Computed values

DFT (r2SCAN) run on beryllium zinc telluride (BeZn3Te4) in #215 finished: volume = 27.0 Å3/atom